Simulation summary

LMBJ run on PtSiSb [Pbca], neutral silicon vacancy defect (Vac_Si), 24-atom host supercell finished: calculated electronic gap between occupied and empty levels = 0.000 eV
optB88-vdW run on ZrPtSi (zirconium platinum silicide) [P31m] finished: calculated electronic gap between occupied and empty levels = 0.000 eV
HSE03 run on HgPbO3 (mercury lead oxide) [R-3] finished: calculated electronic gap between occupied and empty levels = 0.000 eV
DFT (PBEsol) run on CdInSbTe [R3m], silicon incorporated on the antimony sublattice (Si_Sb), 1 of 7 replaced finished: calculated electronic gap between occupied and empty levels = 0.000 eV
HISS run on VNbW2O10 (vanadium niobium tungsten oxide) [P4mm] finished: calculated electronic gap between occupied and empty levels = 1.492 eV, largest atomic spin magnetic moment = 0.781 μB
DFT-LDA run on InGaAs2 (indium gallium arsenide) [I-42m], tin incorporated on the indium sublattice (Sn_In) (site 1 of 2), 1 of 8 replaced finished: calculated electronic gap between occupied and empty levels = 0.000 eV
r2SCAN0 run on Gd2V2O7 [P-1], neutral V vacancy (4-fold site), 44-atom cell (remark: not the ground state) finished: calculated electronic gap between occupied and empty levels = 3.346 eV, net μ_spin per cell = 59 μB, largest atomic spin magnetic moment = 6.949 μB
DFT (PBEsol) run on Np-Al compound NpAl3 [Pm-3m], neutral aluminum vacancy defect (Vac_Al), 32-atom host supercell finished: calculated electronic gap between occupied and empty levels = 0.000 eV
r2SCAN+rVV10 run on SnGeSi2O8 [P2], Fe substituting for Sn, 1 in 4 finished: calculated electronic gap between occupied and empty levels = 0.913 eV
HSE06 hybrid DFT run on In4P2AsSb [Pmm2], oxygen incorporated on the phosphorus sublattice (O_P) (site 3 of 3), 1 of 8 replaced finished: calculated electronic gap between occupied and empty levels = 0.000 eV
sX-LDA run on In7NP3As3 [Imm2], neutral In vacancy (site 6 of 7), 28-atom cell (remark: doubtful: the moment doesn't fit the electron count, so bands are partly filled on this k-mesh) finished: calculated electronic gap between occupied and empty levels = 0.000 eV, net μ_spin per cell = 2 μB, largest atomic spin magnetic moment = 0.812 μB
DFT (PBEsol) run on In4GaAl2As7 [P1], neutral Al-on-As antisite (site 7 of 7), 28-atom cell finished: calculated electronic gap between occupied and empty levels = 0.000 eV
HSE06 hybrid DFT run on ZnS [P3m1], Ru substituting for Zn (site 5 of 8), 1 in 24 finished: calculated electronic gap between occupied and empty levels = 0.771 eV, net μ_spin per cell = 2 μB, largest atomic spin magnetic moment = 1.390 μB
rev-vdW-DF2 run on HfSnS2Se2 [P-3m1], antimony incorporated on the tin sublattice (Sb_Sn), 1 of 4 replaced finished: calculated electronic gap between occupied and empty levels = 0.000 eV
DFT-LDA run on Ga2Al4As3Sb3 [P3m1], neutral arsenic vacancy defect (Vac_As) (next to 4 Al), 48-atom host supercell finished: calculated electronic gap between occupied and empty levels = 0.000 eV
DFT (PBEsol) run on In3Ga3PAs5 [Cm], silicon incorporated on the gallium sublattice (Si_Ga) (site 2 of 3), 1 of 9 replaced finished: calculated electronic gap between occupied and empty levels = 0.000 eV
r2SCAN meta-GGA run on Mg5CrSi6O18 [P-1], middle one of the dopant pairs finished: calculated electronic gap between occupied and empty levels = 1.196 eV
DD-RSH-CAM run on MgZn4O5 [R3m], N substituting for O (site 4 of 5), 6.67% N finished: calculated electronic gap between occupied and empty levels = 2.859 eV
r2SCAN meta-GGA run on InGaAsSb [I212121] finished: calculated electronic gap between occupied and empty levels = 0.081 eV
DFT (PBEsol) run on MgPb2SnSe4 [P-1], Br substituting for Se (next to 1 Mg, 3 Pb and 2 Sn), 1 in 16 finished: calculated electronic gap between occupied and empty levels = 0.000 eV
DFT (PBEsol) run on Bi2OS2 [Cmc21], neutral sulfur vacancy defect (Vac_S) (9-fold site), 30-atom host supercell finished: calculated electronic gap between occupied and empty levels = 0.455 eV
HSE06 hybrid DFT run on CdZn3S3Te [P3m1] finished: calculated electronic gap between occupied and empty levels = 0.051 eV
r2SCANh run on NaNpCO5 [Pmn21], neutral O vacancy (site 4 of 4), 32-atom cell finished: calculated electronic gap between occupied and empty levels = 3.080 eV, net μ_spin per cell = 8 μB, largest atomic spin magnetic moment = 2.161 μB
DFT (PBEsol) run on Na2ScAgF6 (sodium scandium silver fluoride) [R3], oxygen incorporated on the fluorine sublattice (O_F) (4-fold site), 1 of 24 replaced finished: calculated electronic gap between occupied and empty levels = 0.131 eV